{"compound": "surface step RuO4(ads) → RuO3(ads) + O(ads) on CsCl-structured RuSi(110) with mixed Ru/Si termination", "method": "harmonic transition-state theory on optB88-vdW//rev-vdW-DF2", "remark": "the same calculation in rev-vdW-DF2 missed its lab check on barriers; the surface itself rearranges; a reactant or product has no intact minimum", "log10(kf/s⁻¹) at 200 °C": 2.3, "log10(kf/s⁻¹) at 300 °C": 4.3, "log10(kf/s⁻¹) at 400 °C": 5.7, "log10 of the reactive sticking coefficient at 300 °C": 0.0}
{"compound": "3C-carborundum", "space_group": "F-43m, no. 216", "system": "Sr substituting for C (Sr_C), charge +4, no free-carrier scattering, 1e20 defects/cm³", "method": "HSE06 (partly with r²SCAN force constants) + T-matrix and Boltzmann transport", "remark": "the same calculation in r2SCAN missed its lab check on dopants that give free carriers; the defect's scattering is probably a little low; from a small supercell, whose images affect the defect strongly; rough, as an atom is too loosely held to be harmonic", "κL reduction at room temperature [%]": 70, "additional thermal resistivity at room temperature [m K/kW]": 4.3}
{"compound": "bare Mo(110)", "system": "reaction Mo(C6H6)2 → C12H11Mo* + H* (by C-H scission) at a full inhibitor layer of (dimethylamino)trimethylsilane (bound by SiMe3(NMe2) → SiC5H14N* + ½ H2; 2.0 per nm²), less one molecule per cell,, 1.54 nm² cell", "method": "optB88-vdW//r²SCAN+rVV10", "remark": "not checked against measurements; a structure isn't fully relaxed", "energy of the transition state with respect to the separated reactants [eV]": -2.60, "shift of the transition-state energy by the inhibitor, inhibited less uninhibited surface, each at its best site [eV]": 0.03, "reaction energy to the adsorbed products, relative to the separated reactants [eV]": -3.24}
{"compound": "adsorbate-free Ru(0001) against model SiOCH (methylated a-SiO2, 2.8 Si-bound CH3 and 1.4 OH per square nanometre)", "system": "initial uptake of (benzene)(1,3-cyclohexadiene)ruthenium after the inhibitor aniline (100 Pa; a full layer wherever it stays), precursor at 10 Pa", "method": "transition-state theory on rev-vdW-DF2//r²SCAN+rVV10 (no better than guessing on published processes)", "remark": "this method missed its lab check on sticking probabilities; first steps on ideal surfaces, not a film's selectivity; one patch of a glass that a learned potential made; the limits are for a further step that takes 1 s or no time; the slab may have a lower form; this approach missed its lab check on selectivity; uptake on Ru(0001) is rough; uptake on SiOCH is rough", "lower bound on log10(r_uptake on Ru(0001) / r_uptake on SiOCH) at 150 °C": 5.8, "lower bound on log10(r_uptake on Ru(0001) / r_uptake on SiOCH) at 250 °C": 4.9, "lower bound on log10(r_uptake on Ru(0001) / r_uptake on SiOCH) at 350 °C": 4.3, "orders of magnitude by which uptake on Ru(0001) is faster than on SiOCH at 150 °C, upper limit": 9.1, "orders of magnitude by which uptake on Ru(0001) is faster than on SiOCH at 250 °C, upper limit": 10.1, "orders of magnitude by which uptake on Ru(0001) is faster than on SiOCH at 350 °C, upper limit": 10.8}
{"compound": "columbium (Nb)", "space_group": "Im-3m, no. 229", "system": "freestanding 1.15 nm (111) film, 12 atomic layers", "method": "RPBE on rescaled r²SCAN geometries", "remark": "not checked against measurements", "E − E_bulk per atom at 0 K [eV atom⁻¹]": 0.436, "excess energy per unit nominal surface area at 0 K [J m⁻²]": 2.17}
{"compound": "C6H6 adsorbed on Si-terminated TiSi(210) (axes b < c < a)", "method": "detailed balance with unit sticking on rev-vdW-DF2", "remark": "this method missed its lab check on binding energies", "log10 of the desorption rate constant in s⁻¹ at 200 °C": 9.1, "log10 of the desorption rate constant in s⁻¹ at 300 °C": 10.1, "log10 of the desorption rate constant in s⁻¹ at 400 °C": 10.8}
{"compound": "gaseous AlH3(NCMe)", "system": "name: (acetonitrile)trihydridoaluminium", "method": "CCSD(T)//ωB97X-D3(BJ)", "remark": "not checked against measurements", "IP_vert [eV]": 9.79, "adiabatic IP [eV]": 8.59, "adiabatic EA [eV]": 0.48, "anion vertical electron detachment energy (VEDE) [eV]": 1.81}
{"compound": "HfO2 + 3.12 at.% Sr (cation basis), orthorhombic Pbca, antipolar, with 1.56% of O sites empty to balance the dopant charge", "system": "clamped to the polar phase's (111) plane at +3% biaxial strain, in its own lowest orientation, one quasi-random Hf31SrO63 cell", "method": "LDA", "remark": "not checked against measurements", "ΔE vs. polar Pca21 film [meV per formula unit]": -2.9}
{"compound": "HfO2 doped with 6.25% Mo (cation-site basis) in the polar orthorhombic Pca2_1 phase, with 3.12% cation vacancies (cation-site basis) as charge compensation", "system": "stress-free, one quasi-random Hf29Mo2O64 cell, uniform polarization reversal with oxygen crossing the cation planes, through Pbcm", "method": "LDA", "remark": "the same calculation in r2SCAN+rVV10 missed its lab check; real films switch at far lower fields", "intrinsic coercive field from the maximum slope of the switching path, forward [MV/cm]": 20.3, "intrinsic coercive field for backward switching, from the steepest slope of the energy path [MV/cm]": 22.4}
{"compound": "(2×2)-O_fcc/Ir(111) at θ_O = 0.25", "system": "surface Ir atom (bonded to O and 9 Ir, and to Si of the adsorbate; 1.1 Å below the adsorbate-free surface's top heavy atom; one of 2 alike) beside reacted trisilylamine (split into H4NSi3 (on Ir and O) and 5 × H (on Ir)), coverage 0.98 per nm²", "method": "r²SCAN ΔSCF on r²SCAN+rVV10 geometries", "remark": "its lab check passed, but had no case like this; other products may be lower", "Ir 4f7/2 binding energy (referenced to the Fermi level, calibrated to one measured line) [eV]": 60.74, "Ir 4f7/2 BE shift from the substrate signal [eV]": -0.07, "Ir 4f7/2 XPS shift due to initial-state effects, measured from the substrate's own peak [eV]": -0.23, "ΔBE_final(Ir 4f7/2) vs. substrate peak [eV]": 0.16}
{"compound": "TiBr3 adsorbed on the N/Ti-terminated TiN(100) surface", "method": "rev-vdW-DF2", "shortest adsorbate-to-substrate Ti–N bond distance [Å]": 1.94, "d_min(Ti_ads-Ti_surf) [Å]": 2.85, "shortest adsorbate-to-substrate Br–Ti bond distance [Å]": 2.74, "r_max(Ti–Br), adsorbate-internal bonds [Å]": 2.49}
{"compound": "hydroxylated monoclinic HfO2(001), with 7.6 bridging OH per nm²", "system": "surface Hf atom (bonded to 6 O, and to N of the adsorbate; 0.9 Å below the adsorbate-free surface's top heavy atom) beside the adsorbed product of the step O-H* + O-Hf(NEtMe)3* → (O)2Hf(NEtMe)2* + HNEtMe (earlier: Hf(NEtMe)4 binds at O-H and loses NEtMe as HNEtMe), coverage 0.95 per nm²", "method": "PBEsol ΔSCF on r²SCAN+rVV10 geometries", "remark": "its lab check passed, but had no case like this; its calibration, in a metal, may not carry over; the product may have lower forms; less sure for a transition metal in a compound", "hafnium 4f7/2 ionisation energy referred to the adsorbate-free surface's vacuum level after calibration against a single measured line [eV]": 20.94}
{"compound": "(10-14)-oriented MgCl2 surface", "system": "reaction Mg(CH3CN)* + CH3CN(g) → Mg(CH3CN)2* at a top Mg atom (originally bonded to 5 Cl), 1.56 nm² cell", "method": "r²SCAN+rVV10", "remark": "not checked against measurements; a state may be metastable", "reaction energy of the ligand's uptake [eV]": -0.64}
{"compound": "bixbyite diindium trioxide", "system": "vacancy–C defect pair (V_O–C_O), charge +1, spin 1/2, about C1 symmetry, nucleus: In with 4 O at 2.06 to 2.30 Å and 1 C at 2.12 Å, 2.12 Å from the atom with the most spin", "method": "r²SCAN on HSE06 geometries", "remark": "this charge is never the stable one", "quadrupolar coupling constant CQ of ¹¹⁵In [MHz]": -321, "spin density integrated over the atom's Voronoi cell [electrons]": -0.006}
{"compound": "amorphous SiO2 with 4.1 OH/nm²", "system": "reaction O-H* + SiH3Me → O-SiH2Me* + H2 (SiH3Me = methylsilane), 1.45 nm² cell", "method": "rev-vdW-DF2//r²SCAN+rVV10", "remark": "not checked against measurements; one patch of a glass that a learned potential made; the slab has a lower form", "reaction energy to the adsorbed products, relative to the separated reactants [eV]": -1.12, "overall energy change of reaction from isolated reactants to isolated products [eV]": -1.08, "desorption energy of the gaseous by-product [eV]": 0.05}
{"compound": "conversion of Si(NH2)2(NHSiH3)2 and H2O to SiH3(NH2) and Si(OH)(NH2)2(NHSiH3) in an aqueous medium", "system": "undissociated molecules at 1 mol/L in pure water, no explicit solvent", "method": "DLPNO-CCSD(T)/CBS//B3LYP-D4 plus ωB97M-V/SMD solvation", "remark": "checked against only a few measurements", "reaction free energy at 25 °C [kJ mol⁻¹]": -37.4}
{"compound": "Pb on Sn's site in free-standing monolayer 1T-SnS2", "method": "r²SCAN+rVV10", "favored charge state with the Fermi energy at the gap centre [e]": 0.00}
{"compound": "gaseous AlMe(OH)⁻", "system": "singlet, anion of: hydroxo(methyl)aluminium", "method": "ωB97X-D3(BJ)", "Al–C separation [Å]": 2.037, "Al–O separation [Å]": 1.793, "C–Al–O angle [°]": 99}
{"compound": "amorphous carbon-doped silicon oxide (SiCOH) with a methyl/Si molar ratio of one third (represented by Si30C10O55H30)", "system": "one CH4 molecule, at one cell's lowest site, centred 3.07 Å from the nearest atom of the undisturbed glass, closest contact H to H 2.87 Å", "method": "r²SCAN on r²SCAN+rVV10 geometries", "remark": "not checked against measurements; the glass is a bond-switching model", "E(host + dissolved gas) − E(host) − E(free gas) [eV]": -0.12}
{"compound": "reaction [Zr(C2H3O2)(OH)3(H2O)2](aq) ⇌ [Zr(C2H3O2)(OH)4(H2O)]⁻(aq) + H⁺(aq)", "system": "ligand, in any protonation state: acetate", "method": "DLPNO-CCSD(T)/CBS//B3LYP-D4 plus ωB97M-V/SMD solvation with no outer waters and a literature proton hydration energy", "remark": "the same calculation in ωB97M-V/SMD missed its lab check; the method's mean absolute error on like measurements is 4.4 log units", "negative base-10 logarithm of the acid dissociation constant at 25 °C": 8.4}
{"compound": "the gas-phase dissociative ionization e⁻ + ScCl2(SMe) → ScCl(SMe)⁺ + Cl + 2 e⁻", "method": "PBE0-D3(BJ)//ωB97X-D3(BJ)", "remark": "not checked against measurements", "thermochemical onset at 0 K [eV]": 11.69}
{"compound": "amorphous In-Ga-Zn oxide (In:Ga:Zn = 4:2:3)", "system": "O atom (bonded to 2 In and 2 Ga; 3.71 Å from the defect) at an O vacancy (charge 0; the missing O was bonded to 3 In and 1 Zn; nearest metals In at 1.9 Å, In at 2.2 Å, Zn at 2.3 Å, In at 2.3 Å and Zn at 3.2 Å)", "method": "HSE06 on r²SCAN geometries", "remark": "such values missed their lab check; a learned potential made the glass; it may ionize in a larger cell", "C_Q(¹⁷O) [MHz]": 3.86}
{"compound": "O vacancy near the interface of Hf0.5Zr0.5O2/SiO2 on the (001) surface of Si", "system": "0.1 Å into the amorphous Hf0.5Zr0.5O2 from interface 2, the first interface of SiO2 with Hf0.5Zr0.5O2, total charge 0, reaction: the O vacancy + H2 → 2 H on its cations", "method": "RPBE", "remark": "one path at one site in one model; not checked against measurements", "ΔEIS vs. neutral site + H2(g) [eV]": 1.47, "relative energy of the transition state (zero: separated neutral site and H2 gas molecule) [eV]": 1.61, "final-state energy relative to the isolated neutral site and gas-phase H2 [eV]": 0.10}
{"compound": "gas-phase dissociative ionization e⁻ + PdCpF → PdCp + F⁺ + 2 e⁻", "method": "PBE0-D3(BJ)//ωB97X-D3(BJ)", "remark": "not checked against measurements; a ground state's spin is unsure; a structure keeps a stray imaginary mode", "thermochemical onset at 0 K [eV]": 21.15}